Computed values

Calculations on YScRuPt (space group P4mm, tetragonal) with DFT (r2SCAN) yield a field gradient Vzz (Y) of 0.58 ×10²¹ V/m², a field gradient's asymmetry (Y) of 0.00, a field gradient Vzz (Sc) of 1.77 ×10²¹ V/m², a field gradient's asymmetry (Sc) of 0.00, a quadrupole coupling size (Sc) of 9.40 MHz and a highest NQR line (Sc) of 2.02 MHz.
With DFT (r2SCAN), we obtain for lithium dysprosium tungstate (space group P2/c, monoclinic) a field gradient Vzz (Li) of 0.112 ×10²¹ V/m², a field gradient's asymmetry (Li) of 0.73, a quadrupole coupling size (Li) of 0.108 MHz, a highest NQR line (Li) of 0.059 MHz, a field gradient Vzz (W) of -24.9 ×10²¹ V/m² and a field gradient's asymmetry (W) of 0.92.
With r2SCAN+rVV10, we obtain for ordered LaTe0.25S0.75 (space group P63/mmc, hexagonal) a field gradient Vzz (Te) of 5.80 ×10²¹ V/m² and a field gradient's asymmetry (Te) of 0.00.
Calculations on Rh2PdSi (space group P4/mmm) with DFT (r2SCAN) yield a field gradient Vzz (Si) of -1.54 ×10²¹ V/m² and a field gradient's asymmetry (Si) of 0.00.
With r2SCAN+U, we obtain for Li5NiF8 (space group Cmmm, orthorhombic) a field gradient Vzz (Ni) of -12.6 ×10²¹ V/m², a field gradient's asymmetry (Ni) of 0.02, a quadrupole coupling size (Ni) of 49.3 MHz and a highest NQR line (Ni) of 24.7 MHz.
Calculations on Sr2Pt6GeSi (space group C2/m, monoclinic) with DFT (r2SCAN) yield a field gradient Vzz (Sr) of 2.07 ×10²¹ V/m², a field gradient's asymmetry (Sr) of 0.48, a quadrupole coupling size (Sr) of 15.3 MHz, a highest NQR line (Sr) of 2.49 MHz, a field gradient Vzz (Ge) of -9.66 ×10²¹ V/m² and a field gradient's asymmetry (Ge) of 0.23.
With r2SCAN+rVV10, we obtain for CsYMgSe3 (space group P21/m, monoclinic) a field gradient Vzz (Mg) of 0.89 ×10²¹ V/m², a field gradient's asymmetry (Mg) of 0.86, a quadrupole coupling size (Mg) of 4.28 MHz and a highest NQR line (Mg) of 1.16 MHz.
Calculations on Rb2K3NaI6 (space group C2/m, monoclinic) with r2SCAN+rVV10 yield a field gradient Vzz (Rb) of 0.50 ×10²¹ V/m², a field gradient's asymmetry (Rb) of 0.11, a quadrupole coupling size (Rb) of 1.63 MHz, a highest NQR line (Rb) of 0.816 MHz, a field gradient Vzz (Na) of -0.091 ×10²¹ V/m² and a field gradient's asymmetry (Na) of 0.31.
With DFT (r2SCAN), we obtain for RaSrN4 (space group C2) a field gradient Vzz (Ra) of 19.3 ×10²¹ V/m², a field gradient's asymmetry (Ra) of 0.19, a field gradient Vzz (Sr) of 3.30 ×10²¹ V/m², a field gradient's asymmetry (Sr) of 0.67, a quadrupole coupling size (Sr) of 24.4 MHz and a highest NQR line (Sr) of 3.91 MHz.
Calculations on Cs5Am2S4AtCl8 (space group Immm, orthorhombic) with r2SCAN+rVV10 yield a field gradient Vzz (S) of 18.3 ×10²¹ V/m², a field gradient's asymmetry (S) of 0.09, a quadrupole coupling size (S) of 30.7 MHz, a highest NQR line (S) of 15.3 MHz, a field gradient Vzz (At) of 6.62 ×10²¹ V/m² and a field gradient's asymmetry (At) of 0.90.
Calculations on La3Co2Al3 (space group C2/m, monoclinic) with DFT (r2SCAN) yield a field gradient Vzz (Co) of 10.9 ×10²¹ V/m², a field gradient's asymmetry (Co) of 0.16, a quadrupole coupling size (Co) of 111 MHz and a highest NQR line (Co) of 23.6 MHz.
Calculations on YCoSn (space group C2/m, monoclinic) with DFT (r2SCAN) yield a field gradient Vzz (Y) of -3.67 ×10²¹ V/m², a field gradient's asymmetry (Y) of 0.22, a field gradient Vzz (Co) of 4.34 ×10²¹ V/m², a field gradient's asymmetry (Co) of 0.77, a quadrupole coupling size (Co) of 44.0 MHz and a highest NQR line (Co) of 8.84 MHz.